Relaxed structures from a DFT study of interstitial Au in InAl7N8 (Cm)

They can include metastable forms and reference structures, such as a clean host or a free molecule. Learned potentials proposed many of the starting structures, and made any amorphous part.

A periodic cell (Al56AuIn8N64, charge +1), relaxed in r2SCAN:
129
Lattice="-10.1702 -6.3149 -0.003 10.1702 -6.3149 0.003 0.0301 -6.3149 10.9582" pbc="T T T"
N -2.958 -9.471 0.029
Al 0.008 -9.478 0.04
N 1.948 -9.48 0.023
In -10.148 -6.315 0.01
Al -5.094 -6.314 0.04
N -3.138 -6.315 0.035
Al 5.084 -6.314 0.045
N -2.958 -3.159 0.029
Al 0.008 -3.151 0.04
N 1.948 -3.149 0.023
N 7.034 -6.315 0.056
Al 2.585 -7.902 0.916
Al 2.584 -4.728 0.916
Al 2.561 -11.056 0.954
Al -2.5 -11.045 0.959
N -0.625 -10.936 1.025
N -0.65 -8.023 0.967
Al -7.61 -7.889 0.951
Al -2.524 -7.897 0.957
Al 7.67 -7.9 0.962
N -5.737 -7.776 1.014
N 4.458 -7.786 1.01
N -5.738 -4.853 1.015
N 4.457 -4.843 1.01
Al -2.524 -4.733 0.957
N -0.65 -4.606 0.967
N -0.625 -1.694 1.026
Al -4.997 -11.04 2.724
Al -5.1 -7.89 2.749
Al 0.011 -7.943 2.674
N 1.97 -7.9 2.724
Al 5.173 -7.905 2.726
Al 0.011 -4.687 2.674
N 1.97 -4.729 2.724
N -3.107 -11.054 2.759
Al 5.07 -11.055 2.753
Al 0.017 -11.034 2.773
N 1.934 -11.031 2.771
Al -10.154 -7.911 2.77
N -8.236 -7.914 2.768
N -3.199 -7.896 2.763
N 7.063 -7.891 2.762
N -3.199 -4.735 2.764
N -0.738 -6.315 3.334
N -0.671 -9.453 3.535
N -5.759 -6.315 3.532
Al 2.786 -6.315 3.484
N 4.6 -6.315 3.465
N -0.671 -3.177 3.535
Al -7.554 -9.482 3.643
Al -2.562 -9.47 3.648
Al 2.616 -9.462 3.646
Al -2.575 -6.315 3.58
Al -2.464 -12.63 3.66
N -0.539 -12.63 3.671
Al 2.506 -12.63 3.657
N -5.642 -9.486 3.656
N 4.528 -9.459 3.659
Al 7.608 -9.475 3.651
Au 0.714 -6.315 4.759
In -5.057 -12.629 5.493
N -2.927 -12.63 5.486
Al 0.016 -12.629 5.519
N 1.982 -12.63 5.511
In 5.094 -12.629 5.49
N -8.008 -9.494 5.49
Al -5.089 -9.495 5.492
N -3.168 -9.532 5.477
N 2.163 -9.451 5.493
In 0.043 -9.404 5.497
Al 5.081 -9.449 5.495
N 7.002 -9.412 5.48
N 2.545 -6.315 5.522
In 0.043 -3.223 5.497
N -2.877 -6.315 5.556
Al -1.085 -6.314 6.085
Al -2.492 -14.18 6.436
Al 2.578 -14.215 6.434
Al -2.491 -11.078 6.436
Al 2.578 -11.044 6.434
N -0.607 -14.114 6.481
N -0.607 -11.144 6.48
Al -7.48 -11.018 6.475
N -5.626 -10.91 6.531
N 4.486 -10.928 6.499
N -5.684 -8.016 6.496
N 4.545 -8.033 6.535
Al 2.691 -7.926 6.478
Al 7.43 -10.848 6.558
Al -2.741 -8.096 6.555
N -0.884 -7.974 6.706
N -0.884 -4.655 6.705
Al 0.024 -14.194 8.232
N 1.945 -14.198 8.238
N -8.253 -11.072 8.228
Al 0.025 -11.065 8.232
N 1.944 -11.061 8.238
N 1.918 -7.873 8.231
Al 0.009 -17.349 8.315
Al -5.024 -14.228 8.262
N -3.115 -14.228 8.258
Al 5.038 -14.234 8.286
Al -5.025 -11.031 8.262
N -3.115 -11.031 8.258
Al 5.038 -11.025 8.286
N 6.93 -11.012 8.343
N -3.241 -7.932 8.339
Al 0.009 -7.91 8.315
N -0.66 -12.629 8.993
N -5.789 -9.496 9.017
N 4.381 -9.448 9.02
N -0.707 -6.315 9.012
Al 2.505 -15.797 9.137
Al -7.544 -12.63 9.124
N -5.618 -12.629 9.146
Al -2.541 -12.63 9.145
Al 2.6 -12.629 9.132
Al 2.505 -9.463 9.137
Al -2.454 -15.772 9.176
N -0.536 -15.767 9.186
N 4.507 -12.629 9.162
Al 7.56 -12.63 9.174
Al -2.454 -9.487 9.176
N -0.536 -9.492 9.186
In -5.031 -15.777 10.955
N -8.01 -12.63 10.953
In 0.05 -12.63 10.951
N 2.162 -12.63 10.958
In -5.031 -9.483 10.955

A periodic cell (Al56AuIn8N64, charge -1), relaxed in r2SCAN with forces of up to 0.31 eV/Å left:
129
Lattice="-10.1702 -6.3149 -0.003 10.1702 -6.3149 0.003 0.0301 -6.3149 10.9582" pbc="T T T"
N -2.955 -9.471 0.009
Al -0.033 -9.474 0.041
N 1.936 -9.487 0.03
In -5.108 -9.443 0.011
N 2.217 -6.379 0.022
N -8.044 -6.318 0.018
Al -5.113 -6.309 0.014
Al 5.062 -6.326 0.022
N 6.996 -6.299 0.008
In -0.013 -6.224 0.03
N -2.973 -3.171 0.006
N 2.84 -3.031 0.024
In 0.007 -0.097 0.022
Al -1.054 -3.258 0.126
Al 2.531 -11.053 0.957
Al -2.533 -11.039 0.951
N -0.641 -10.972 1.005
N -0.642 -7.994 1.01
Al -2.532 -7.899 0.956
Al 2.56 -7.917 0.966
Al -7.448 -7.823 0.999
N 4.465 -7.804 1.031
Al 7.477 -7.794 1.031
N -5.738 -4.833 1.016
Al 2.734 -4.772 1.001
N -5.584 -7.678 1.098
Al -2.81 -4.877 1.084
N 4.589 -4.909 1.067
N -0.85 -1.666 1.086
N -1.04 -4.794 1.273
N -8.274 -7.916 2.737
Al -5.028 -11.077 2.788
N -3.123 -11.069 2.79
Al 4.977 -11.07 2.815
Al -0.01 -11.043 2.757
N 1.911 -11.038 2.766
Al -5.03 -7.852 2.805
N -3.123 -7.868 2.799
Al -0.008 -7.904 2.759
N 1.913 -7.909 2.77
Al 5.039 -7.874 2.796
N 6.938 -7.866 2.83
Al -0.038 -4.729 2.78
N 1.91 -4.718 2.753
Al -0.029 -1.622 2.75
N -3.324 -4.765 2.886
N -0.674 -9.478 3.539
N 4.366 -6.301 3.54
N -0.729 -3.161 3.549
Al -7.563 -9.473 3.63
N -5.84 -6.333 3.556
Al -2.469 -12.628 3.682
N -0.557 -12.642 3.676
Al 2.457 -12.648 3.662
N -5.63 -9.471 3.665
Al -2.554 -9.469 3.672
Al 2.561 -9.466 3.668
N 4.465 -9.457 3.688
Al 7.546 -9.482 3.679
Al -2.467 -6.304 3.68
N -0.55 -6.324 3.708
Al 2.48 -6.304 3.656
In -5.052 -12.615 5.475
N -2.943 -12.625 5.498
Al -0.003 -12.627 5.535
N 1.934 -12.632 5.5
In -10.141 -9.47 5.478
N -8.034 -9.469 5.464
Al -5.093 -9.468 5.517
N -3.132 -9.471 5.519
In 0.017 -9.486 5.519
N 2.13 -9.469 5.491
Al 5.082 -9.468 5.522
N 7.035 -9.464 5.528
In -5.043 -6.323 5.473
N -2.941 -6.31 5.499
Al 0.01 -6.307 5.522
N 1.95 -6.307 5.505
Al -2.497 -14.202 6.439
Al 2.545 -14.205 6.425
Al 2.583 -11.056 6.41
Al -7.619 -11.044 6.422
Al 7.672 -11.05 6.441
Al -2.508 -7.88 6.436
Al 2.566 -7.883 6.419
N -0.627 -14.102 6.494
N -0.634 -11.183 6.528
Al -2.506 -11.056 6.451
N -5.748 -10.931 6.479
N 4.463 -10.948 6.47
N -5.755 -8.006 6.475
N 4.444 -7.989 6.476
N -0.635 -7.754 6.47
N -0.624 -4.844 6.502
Al -5.007 -14.198 8.19
N -3.126 -14.212 8.226
Al -0.003 -14.185 8.248
N 1.922 -14.189 8.238
Al 5.036 -14.192 8.214
N -8.245 -11.069 8.24
Al -5.132 -11.051 8.217
N -3.245 -11.067 8.22
N 1.999 -11.055 8.193
Al 5.161 -11.053 8.198
N 7.061 -11.047 8.238
N -3.255 -7.85 8.202
Al -0.02 -7.881 8.219
N 1.935 -7.88 8.224
Al 10.176 -11.07 8.255
Al -0.019 -11.035 8.333
N 4.61 -9.465 8.896
N -0.858 -9.379 8.915
N -0.731 -12.664 8.996
N -5.786 -9.465 8.986
Al -2.663 -9.447 8.985
Al 2.769 -9.412 9.021
N -0.677 -6.319 9.018
Al -2.478 -15.783 9.137
N -0.547 -15.792 9.146
Al 2.482 -15.782 9.131
Al -7.578 -12.644 9.132
N -5.664 -12.64 9.13
Al -2.584 -12.631 9.128
Al 2.613 -12.62 9.135
N 4.531 -12.612 9.133
Al 7.601 -12.634 9.13
Au 1.037 -10.192 10.513
In 5.074 -15.789 10.94
N -3.185 -12.663 10.953

A periodic cell (Al28AuIn4N32, charge +1), relaxed in r2SCAN with forces of up to 0.20 eV/Å left:
65
Lattice="-5.0701 6.3149 5.4776 5.0701 6.3149 -5.4776 -5.1002 6.3149 -5.4806" pbc="T T T"
Al -0.079 11.011 -8.22
Al -2.754 12.607 -7.507
N -0.755 9.463 -7.421
N -0.838 12.578 -7.417
Al -2.636 9.455 -7.287
Al -2.642 15.766 -7.318
Al -1.182 12.481 -5.587
N -3.229 9.375 -5.474
In -0.014 9.497 -5.47
N 2.098 9.469 -5.463
N -3.016 12.581 -5.516
Al -5.092 15.818 -5.486
N -3.187 15.803 -5.485
In -5.096 18.911 -5.482
Al -0.062 6.286 -5.441
N 1.889 6.295 -5.444
Al 2.51 7.874 -4.554
Al -2.566 7.842 -4.542
N -0.696 7.773 -4.507
N -5.792 7.954 -4.478
Al -2.802 14.257 -4.471
N -5.776 17.227 -4.487
N -5.585 10.842 -4.42
Al -2.812 10.882 -4.441
N -0.937 11.042 -4.432
N -5.522 14.349 -4.437
Al -0.036 4.683 -2.773
N 1.844 4.667 -2.771
Al -0.04 7.894 -2.781
N 1.841 7.911 -2.773
Al -0.073 11.045 -2.758
N -3.212 4.711 -2.723
Al -5.156 7.851 -2.728
N -3.211 7.854 -2.711
Al -5.114 10.984 -2.645
N -3.235 10.987 -2.622
Al -5.09 14.207 -2.642
N -3.21 14.207 -2.635
N -0.603 6.288 -2.062
N -0.731 12.599 -1.955
Al -2.491 6.277 -1.905
N -5.831 9.409 -1.94
N -0.619 3.14 -1.81
Al -2.531 3.158 -1.812
Al -2.513 9.421 -1.81
N -0.6 9.447 -1.828
Al -7.603 12.602 -1.83
N -5.692 12.598 -1.815
Al -2.618 12.596 -1.802
Al -0.031 3.07 0.023
N -2.409 6.229 -0.014
In -0.101 6.265 -0.038
In -5.081 9.406 -0.001
N -2.941 9.453 0.016
N -8.066 12.591 -0.006
Au -4.208 6.702 0.61
Al -7.631 11.03 0.934
Al -2.545 11.038 0.925
Al -2.364 4.625 0.99
Al -2.263 8.029 1.019
N -5.76 11.106 0.978
N -5.978 7.773 1.067
N -3.183 4.728 2.729
Al -5.151 7.867 2.798
N -3.144 7.876 2.77

A periodic cell (Al28AuIn4N32, charge +1), relaxed in r2SCAN with forces of up to 0.13 eV/Å left:
65
Lattice="-5.0701 6.3149 5.4776 5.0701 6.3149 -5.4776 -5.1002 6.3149 -5.4806" pbc="T T T"
Al -0.037 11.079 -8.231
N -0.741 9.543 -7.418
Al -2.633 15.866 -7.398
Al -2.613 9.507 -7.298
Al -2.499 12.641 -7.266
N -0.581 12.664 -7.323
N -3.352 16.24 -5.747
N -3.024 6.408 -5.494
N -3.227 9.383 -5.487
In 0.007 9.518 -5.48
In -5.014 12.716 -5.457
Al -0.072 6.344 -5.41
N 2.104 9.528 -5.41
N -2.911 12.451 -5.438
N 1.863 6.317 -5.34
Al -2.683 10.837 -4.569
N -0.683 7.84 -4.463
Al -2.564 7.904 -4.522
Al 2.511 7.919 -4.483
N -5.788 8.018 -4.488
N -5.701 10.983 -4.48
N -0.747 11.264 -4.467
N -5.798 14.376 -4.465
N -5.818 17.325 -4.479
Au -3.009 14.952 -4.24
Al -1.715 12.954 -4.01
N -3.196 4.796 -2.699
Al -0.019 4.794 -2.709
N 1.883 4.77 -2.677
Al -5.112 7.937 -2.749
N -3.198 7.942 -2.725
Al -0.016 7.912 -2.718
N 1.893 7.903 -2.676
Al -5.123 11.065 -2.722
N -3.194 11.066 -2.723
Al -0.006 11.07 -2.737
Al -5.194 14.25 -2.676
N -3.292 14.187 -2.343
N -0.833 12.691 -2.101
N -5.817 9.497 -1.983
Al -2.543 6.363 -1.854
N -0.672 6.36 -1.942
N -0.649 9.514 -1.867
Al -2.506 3.215 -1.768
N -0.589 3.189 -1.816
Al -2.547 9.484 -1.816
N -5.693 12.629 -1.789
Al -7.593 12.652 -1.822
Al -2.722 12.583 -1.638
Al -4.891 6.294 -0.118
Al -0.06 3.169 0.03
N -3.036 6.318 -0.027
In -5.175 9.486 -0.001
N -3.018 9.512 0.006
Al -0.136 9.567 -0.022
Al -2.467 4.791 0.937
Al -2.579 7.922 0.942
Al -7.647 11.181 0.935
N -5.372 7.686 1.006
Al -2.587 11.056 1.007
N -5.772 11.196 1.029
N -3.188 4.837 2.683
N -3.104 7.912 2.793
Al -4.964 7.973 2.794
In -5.097 6.347 5.427

A periodic cell (Al56AuIn8N64, charge -1), relaxed in r2SCAN with forces of up to 0.32 eV/Å left:
129
Lattice="-10.1702 -6.3149 -0.003 10.1702 -6.3149 0.003 0.0301 -6.3149 10.9582" pbc="T T T"
In -5.053 -9.471 0.015
Al 0.005 -9.474 0.04
N 1.96 -9.472 0.041
In 5.082 -9.469 0.035
N -8.033 -6.31 0.028
Al -5.057 -6.33 0.048
N -3.119 -6.334 0.016
N 2.132 -6.316 0.023
Al 5.089 -6.292 0.038
N 7.025 -6.299 0.022
N -2.968 -3.159 0.008
Al -0.013 -3.157 0.041
N 1.941 -3.159 0.059
Al -2.523 -11.047 0.95
Al -2.518 -7.902 0.949
Al 7.656 -7.885 0.93
Al -2.509 -4.751 0.919
Al 2.593 -11.056 0.973
N -0.65 -10.933 1.011
N -0.647 -8.015 1.01
Al -7.585 -7.885 0.96
Al 2.584 -7.887 0.972
N -5.708 -7.785 1.031
N 4.451 -7.728 0.974
N -5.712 -4.901 0.959
N 4.455 -4.837 1.025
Al 2.583 -4.741 0.963
N -0.634 -4.642 0.984
N -0.636 -1.675 0.986
Al -0.014 -11.05 2.749
Al -10.093 -7.881 2.707
Al -0.014 -7.901 2.747
Al 5.081 -7.879 2.732
N 7.059 -7.888 2.729
Al -5.063 -4.761 2.686
N -3.123 -4.766 2.713
Al 0.079 -4.746 2.704
N -3.159 -11.065 2.757
N 1.874 -11.057 2.764
N -8.194 -7.886 2.756
Al -5.075 -7.871 2.781
N -3.157 -7.88 2.761
N 1.875 -7.885 2.762
Al 5.089 -4.756 2.78
N 1.967 -4.732 2.753
N 4.346 -9.517 3.19
N -0.483 -3.158 3.396
N -0.691 -9.473 3.52
Al 7.836 -9.522 3.516
N -5.755 -6.294 3.537
N 4.385 -6.304 3.526
Al -2.482 -12.639 3.649
N -0.561 -12.64 3.647
Al 2.575 -9.471 3.555
Al -2.489 -6.303 3.64
N -0.578 -6.306 3.641
Al 2.521 -12.616 3.654
Al -7.564 -9.47 3.657
N -5.633 -9.465 3.668
Al -2.591 -9.475 3.651
Al 2.516 -6.314 3.652
Au 5.879 -8.985 5.021
N 7.87 -9.584 5.411
N 1.91 -12.662 5.484
N -2.894 -12.599 5.484
Al -0.027 -12.643 5.498
In 5.112 -12.494 5.506
N -8.022 -9.465 5.484
Al -5.081 -9.466 5.518
N -3.112 -9.46 5.504
In 0.014 -9.47 5.463
In 10.157 -9.481 5.471
N 2.186 -9.434 5.547
In 5.094 -6.473 5.522
N -2.935 -6.308 5.488
Al -0.026 -6.289 5.478
N 1.87 -6.239 5.461
Al 3.991 -9.291 6.125
Al -2.443 -14.232 6.406
Al 2.584 -14.221 6.429
Al 7.804 -11.093 6.449
Al -7.577 -11.031 6.426
Al -2.516 -11.049 6.428
Al -2.522 -7.888 6.427
N -0.554 -14.055 6.531
Al 2.367 -11.192 6.529
N -0.604 -11.147 6.496
N -5.689 -10.955 6.469
N -5.694 -7.958 6.47
N -0.607 -7.781 6.494
Al 2.202 -7.658 6.606
N -0.511 -4.912 6.562
N 4.2 -11.033 6.683
N 3.966 -7.634 6.927
N -3.166 -14.231 8.227
Al 0.054 -14.189 8.244
Al 5.101 -14.212 8.228
Al -5.07 -11.035 8.228
N -3.148 -11.039 8.235
N 7.002 -11.019 8.211
N -3.144 -7.9 8.238
Al -5.088 -14.164 8.335
N 1.97 -14.187 8.259
Al -10.096 -11.081 8.268
N -8.186 -11.078 8.265
Al -0.049 -11.073 8.276
N 1.844 -11.078 8.329
Al 5.086 -11.03 8.291
Al -0.112 -7.872 8.309
N 1.741 -7.863 8.413
N -0.702 -12.652 9.009
N -5.739 -9.459 8.998
N 4.371 -9.457 9.034
N -0.736 -6.279 9.03
Al -2.453 -15.781 9.111
N -0.523 -15.788 9.149
Al 2.551 -15.787 9.146
Al -2.58 -12.646 9.119
Al 7.569 -12.603 9.137
Al -2.514 -9.482 9.142
Al -7.515 -12.638 9.16
N -5.595 -12.584 9.229
Al 2.632 -12.634 9.165
N 4.553 -12.626 9.17
N -0.615 -9.488 9.165
Al 2.459 -9.461 9.174
N -2.915 -15.789 10.947
In -10.1 -12.617 10.944
In 0.059 -12.649 10.943

A periodic cell (Al28AuIn4N32, charge -1), relaxed in r2SCAN with forces of up to 0.31 eV/Å left:
65
Lattice="-5.0701 6.3149 5.4776 5.0701 6.3149 -5.4776 -5.1002 6.3149 -5.4806" pbc="T T T"
Al -0.094 10.954 -8.295
N -0.769 9.469 -7.366
Al -2.492 12.63 -7.291
N -0.585 12.607 -7.301
Al -2.642 9.471 -7.239
Al -0.03 6.422 -5.482
N 1.838 6.431 -5.501
In 0.035 9.471 -5.458
N 2.136 9.47 -5.451
Al -0.026 12.527 -5.476
N -2.91 6.29 -5.444
Al -5.114 9.468 -5.422
N -3.178 9.47 -5.399
N -2.916 12.654 -5.444
In -5.051 12.783 -5.433
In -5.052 18.778 -5.428
Au -4.056 15.812 -4.652
N -5.717 7.948 -4.529
Al -2.546 7.896 -4.518
Al 2.578 7.884 -4.538
N -5.719 10.99 -4.529
Al -2.545 11.047 -4.52
Al -2.254 14.132 -4.504
N -0.681 7.814 -4.434
N -0.679 11.129 -4.436
Al -5.069 7.84 -2.794
Al -5.069 11.1 -2.794
Al -5.153 14.298 -2.806
N -3.073 4.744 -2.702
N -3.188 7.859 -2.733
Al -0.034 7.917 -2.682
N 1.92 7.892 -2.708
Al -0.035 11.027 -2.683
N -3.187 11.084 -2.734
N -3.094 14.203 -2.71
Al -0.026 4.777 -2.585
N 1.825 4.758 -2.545
N -5.609 9.471 -2.162
N -0.709 6.364 -1.899
Al -7.494 9.469 -1.917
Al -2.637 9.471 -1.935
N -0.709 12.58 -1.897
Al -2.485 3.158 -1.803
N -0.593 3.151 -1.786
Al -2.588 6.318 -1.793
N -0.755 9.474 -1.822
Al -7.564 12.622 -1.813
N -5.659 12.648 -1.828
Al -2.591 12.627 -1.797
N -7.229 9.467 -0.086
In -5.116 9.461 -0.1
N -3.223 6.206 -0.012
N -2.981 9.468 0.007
Al -1.08 9.489 0.175
Al -2.494 4.739 0.941
Al -2.915 7.742 1.048
Al -7.311 11.126 0.973
Al -2.957 11.207 1.049
N -5.442 7.692 1.073
N -1.099 7.79 1.131
N -5.419 11.246 1.068
N -1.143 11.179 1.143
N -3.15 4.732 2.77
Al -5.09 7.846 2.887
N -3.236 7.866 2.921

A periodic cell (Al56AuIn8N64, charge -1), relaxed in r2SCAN:
129
Lattice="-10.1702 -6.3149 -0.003 10.1702 -6.3149 0.003 0.0301 -6.3149 10.9582" pbc="T T T"
Al -0.027 -9.472 0.027
N 1.946 -9.472 0.016
N -8.014 -6.312 0.002
N 2.155 -6.317 0.004
In 0.025 -6.226 0.027
In 0.027 -0.09 0.029
Al -1.066 -3.149 0.124
Au 1.035 -3.152 0.836
Al -2.523 -11.052 0.929
Al -2.524 -7.894 0.929
N -0.629 -10.954 0.985
Al 2.539 -11.049 0.952
N -0.631 -7.989 0.986
Al 2.539 -7.896 0.952
Al -7.379 -7.822 0.952
N 4.441 -7.782 1.004
Al 7.332 -7.746 1.021
Al -2.828 -4.88 1.017
N -5.731 -4.848 1.001
Al 2.792 -4.808 0.954
N -5.548 -7.708 1.062
N 4.622 -4.923 1.067
N -1.051 -4.849 1.112
N -1.064 -1.452 1.116
Al -0.011 -11.055 2.741
Al -0.011 -7.891 2.741
Al -0.045 -4.647 2.682
Al -0.045 -1.671 2.677
Al -5.02 -11.088 2.788
N -3.113 -11.079 2.771
Al 4.995 -11.072 2.793
N 1.914 -11.035 2.76
N -8.203 -7.885 2.782
Al -5.021 -7.858 2.787
N -3.113 -7.867 2.771
N 1.913 -7.909 2.759
Al 4.993 -7.874 2.795
N 6.866 -7.87 2.839
N -3.3 -4.762 2.833
N 1.962 -4.744 2.782
N -0.674 -9.473 3.515
N -5.811 -6.328 3.54
N 4.356 -6.302 3.543
Al -2.456 -12.65 3.646
Al -7.539 -9.472 3.646
Al -2.556 -9.473 3.645
Al -2.458 -6.297 3.648
N -0.796 -3.159 3.56
N -0.543 -12.652 3.669
Al 2.479 -12.628 3.674
N -5.609 -9.473 3.66
Al 2.554 -9.472 3.663
N 4.453 -9.473 3.677
Al 7.504 -9.473 3.67
N -0.544 -6.295 3.669
Al 2.477 -6.316 3.673
In -5.042 -12.625 5.462
N -2.933 -12.632 5.475
Al -0.004 -12.631 5.512
N 1.937 -12.621 5.519
N -8.035 -9.473 5.475
Al -5.083 -9.473 5.504
N -3.126 -9.473 5.499
In 0.013 -9.473 5.484
N 2.121 -9.472 5.494
Al 5.055 -9.473 5.521
N 7.004 -9.473 5.525
In -5.042 -6.321 5.463
N -2.933 -6.314 5.476
Al -0.005 -6.314 5.513
N 1.936 -6.323 5.519
In 0.025 -3.157 5.458
Al -2.496 -14.21 6.416
Al 2.553 -14.206 6.421
Al -7.617 -11.054 6.418
Al -2.511 -11.061 6.415
Al 2.556 -11.052 6.435
Al 7.674 -11.05 6.419
Al -2.511 -7.884 6.416
Al 2.556 -7.893 6.435
N -0.625 -14.097 6.492
N -0.639 -11.166 6.507
N 4.434 -10.961 6.464
N -5.74 -10.937 6.464
N -5.741 -8.009 6.465
N 4.434 -7.985 6.464
N -0.639 -7.779 6.507
N -0.626 -4.847 6.493
Al -5.005 -14.206 8.172
N -3.105 -14.205 8.211
Al 0.008 -14.178 8.239
N 1.926 -14.182 8.237
Al 5.053 -14.206 8.203
N -8.244 -11.079 8.234
Al -5.117 -11.055 8.199
N -3.216 -11.063 8.198
Al 5.165 -11.055 8.174
N 7.066 -11.056 8.214
N 1.922 -11.033 8.245
N -3.217 -7.883 8.199
N 1.923 -7.912 8.246
Al 0.008 -4.767 8.24
Al -0.009 -11.028 8.267
Al -0.009 -7.916 8.268
N 4.598 -9.473 8.84
N -0.671 -12.612 9.018
N -5.785 -9.473 8.963
Al -2.623 -9.473 9.004
N -0.672 -6.333 9.019
Al -2.466 -15.788 9.115
N -0.537 -15.787 9.129
Al 2.484 -15.788 9.114
Al -7.573 -12.656 9.116
N -5.66 -12.642 9.103
Al -2.561 -12.625 9.111
Al 2.597 -12.604 9.118
N 4.509 -12.617 9.106
Al 7.609 -12.635 9.115
N -0.754 -9.472 9.11
Al 2.712 -9.473 9.052
N -2.901 -15.787 10.945
In 5.043 -15.788 10.926
N -3.195 -12.678 10.907
Al -5.08 -12.634 10.939
Al 5.088 -12.625 10.941
N 6.971 -12.579 10.908
N 2.948 -9.478 10.858
In 5.126 -9.473 10.917
N -2.973 -9.473 10.952

A periodic cell (Al28AuIn4N32, charge -1), relaxed in r2SCAN with forces of up to 0.37 eV/Å left:
65
Lattice="-5.0701 6.3149 5.4776 5.0701 6.3149 -5.4776 -5.1002 6.3149 -5.4806" pbc="T T T"
Al -0.045 11.023 -8.261
N -0.655 12.647 -7.478
N -0.722 9.466 -7.443
Al -2.505 12.657 -7.429
Al -2.665 9.479 -7.295
In -4.813 12.54 -5.624
Al -0.409 12.549 -5.559
N -2.903 15.985 -5.575
N -2.949 6.392 -5.505
Al -5.099 9.489 -5.453
In 0.039 9.527 -5.474
N -2.675 12.599 -5.537
Al -4.889 15.855 -5.502
N 1.939 6.322 -5.387
Al 0.006 6.373 -5.4
N -3.162 9.511 -5.431
N 2.131 9.564 -5.405
N -0.655 7.841 -4.46
Al -2.528 7.939 -4.54
Al 2.551 7.943 -4.538
N -5.743 8.009 -4.53
N -5.686 10.965 -4.512
Al -2.534 11.016 -4.47
Al -2.676 14.29 -4.52
N -4.559 14.39 -4.497
N -5.766 17.189 -4.525
N -0.712 11.112 -4.403
N -3.204 4.74 -2.773
Al -5.085 7.927 -2.797
Al -5.078 11.09 -2.756
Al -0.024 4.791 -2.717
N 1.885 4.764 -2.717
N -3.181 7.941 -2.74
Al -0.044 7.916 -2.714
N 1.873 7.921 -2.729
N -3.184 11.049 -2.683
Al -0.018 11.078 -2.707
Al -4.832 14.276 -2.627
N -2.921 14.27 -2.519
N -5.796 9.494 -2.103
N -0.75 6.352 -1.947
Al -7.66 9.551 -1.945
N -0.751 12.574 -1.91
Al -7.604 12.746 -1.93
N -0.632 3.296 -1.766
Al -2.693 6.339 -1.824
Al -2.532 9.463 -1.762
N -0.581 9.48 -1.77
N -5.565 12.66 -1.753
Al -2.487 3.285 -1.743
Al -2.588 12.597 -1.737
N -3.578 6.189 -0.172
In -5.325 9.63 -0.112
N -3.187 9.47 0.007
In -10.12 12.612 -0.002
Al -2.545 4.957 0.939
Al -2.567 10.986 0.944
Al -7.567 11.179 0.937
N -5.654 7.834 1.009
Al -3.636 7.815 0.965
N -5.718 11.261 1.054
Au -1.499 7.343 1.313
N -3.197 4.811 2.745
Al -5.374 7.934 2.908
N -3.521 7.981 2.989

A periodic cell (Al28AuIn4N32, charge +1), relaxed in HSE06:
65
Lattice="-5.0701 6.3149 5.4776 5.0701 6.3149 -5.4776 -5.1002 6.3149 -5.4806" pbc="T T T"
Al -0.043 11.001 -8.107
N -0.732 9.414 -7.412
Al -2.613 9.444 -7.312
Al -2.532 12.602 -7.315
N -0.625 12.602 -7.276
Al -2.613 15.76 -7.311
In 0.006 9.348 -5.469
N -3.204 9.513 -5.491
In -5.076 12.602 -5.473
N -2.975 12.602 -5.491
N -3.204 15.691 -5.491
N -2.917 6.287 -5.401
N 2.543 6.287 -5.423
N 2.113 9.398 -5.444
Al -0.019 12.602 -5.44
Al -1.136 6.287 -4.87
Al -2.505 11.036 -4.577
Al -2.505 14.168 -4.577
Al 2.686 7.903 -4.472
N -5.768 10.903 -4.526
N -0.633 11.103 -4.51
N -5.769 14.301 -4.527
N -5.585 8.012 -4.417
Al -2.807 8.062 -4.403
N -5.585 17.192 -4.417
N -0.929 7.946 -4.258
Al -5.11 10.975 -2.809
N -3.13 11.013 -2.766
Al 0.034 10.996 -2.778
Al -5.11 14.229 -2.809
N -3.13 14.191 -2.766
Al -0.023 4.687 -2.652
N 1.902 4.722 -2.731
Al -0.023 7.887 -2.652
N 1.902 7.853 -2.73
N -3.237 4.669 -2.587
Al -5.113 7.888 -2.629
N -3.237 7.905 -2.587
N -5.823 12.602 -2.113
N -0.709 6.287 -1.954
Al -2.321 12.602 -2.011
N -0.496 12.602 -2.03
N -5.802 9.475 -1.934
Al -7.678 12.602 -1.904
Al -2.488 3.098 -1.794
N -0.578 3.09 -1.789
Al -2.609 6.287 -1.779
Al -2.488 9.476 -1.794
N -0.578 9.484 -1.789
Au -4.366 12.603 -0.701
Al -0.015 3.152 0.012
N -3.147 6.287 0.05
Al -0.015 9.422 0.012
In -5.064 9.54 0.009
N -2.957 9.491 0.034
In -0.045 12.602 -0.001
Al -2.537 4.698 0.941
Al -2.537 7.877 0.94
N -5.703 7.785 0.968
Al -2.384 10.986 1.006
Al -7.877 10.827 1.074
N -5.999 10.944 1.22
N -3.162 4.69 2.745
Al -5.036 7.893 2.7
N -3.162 7.884 2.745
